YIrNiP2 (I-4m2) was studied in MACE-MPA-0 (machine-learned potential), where its c<sub>44</sub> equals 45.82 GPa, its VRH Poisson's ratio equals 0.359, its polycrystalline longitudinal sound velocity equals 4.693 km/s, its S-wave velocity of the polycrystalline material equals 2.198 km/s and its elastic Debye temperature θ<sub>D</sub> equals 297.8 K.
Within PET-OMAD-S (machine-learned potential), Hf<sub>2</sub>GaSi<sub>3</sub> (R-3m) is found to have a c<sub>44</sub> of 10.59 GPa, a VRH Poisson's ratio of 0.439, a polycrystalline longitudinal sound velocity of 4.024 km/s, a S-wave velocity of the polycrystalline material of 1.324 km/s and an elastic Debye temperature θ<sub>D</sub> of 180.2 K.
Cd<sub>3</sub>Zn<sub>2</sub>STe<sub>4</sub> (R3m) was studied in PET-OMAD-S+D3(BJ) (machine-learned potential), where its c<sub>44</sub> equals 13.15 GPa, its VRH Poisson's ratio equals 0.360, its polycrystalline longitudinal sound velocity equals 3.501 km/s, its S-wave velocity of the polycrystalline material equals 1.637 km/s and its elastic Debye temperature θ<sub>D</sub> equals 179.4 K.
Within PET-OMAD-S (machine-learned potential), chalcopyrite CuGaSe2 (I-42d) is found to have a c<sub>44</sub> of 38.17 GPa, a VRH Poisson's ratio of 0.320, a polycrystalline longitudinal sound velocity of 4.287 km/s, a S-wave velocity of the polycrystalline material of 2.204 km/s and an elastic Debye temperature θ<sub>D</sub> of 264.3 K. Experiment gives it a Debye temperature of 275 K (chalcopyrite).